Q: What does ωB97X-D3(BJ) give for O + Al(CH3)3 → OH + Al(CH2)(CH3)2 (abstraction, gas phase)?
A: The Hirshfeld charge on the Al in the first product is 0.56 e, the O-H distance (new bond in the second product) is 0.98 Å, the O-H Mayer bond order (new bond in the second product) is 0.99 and the Hirshfeld charge on the O in the second product is -0.17 e.